First-principles data

We ran r²SCAN on an O atom (neighbours Zn at 1.92 Å (which has 5 O), Zn at 1.97 Å (4 O), In at 2.02 Å (5 O); 3.97 Å from the defect) at an O vacancy holding one H (charge -1; as H on metal; the missing O was bonded to 1 In, 1 Ga and 1 Zn; nearest metals Zn at 1.5 Å, Ga at 2.0 Å, In at 2.8 Å, In at 3.2 Å and Ga at 3.3 Å) in amorphous InGaZnO4 (cooled at 270 K/ps) (remark: not checked against measurements; a learned potential made the glass; it may ionize in a larger cell; metals trap two of the electrons, and in HSE06 such forms are almost never as stable as charge +1; without the cell's charged background, about 0.2 eV higher per unit of positive charge; with the core hole its sign may differ) and found that its initial-state O 1s binding energy relative to the average for oxygen in the defect-free film is -0.57 eV and its O 1s BE shift (initial state only, same atom, defective minus pristine) is -0.82 eV.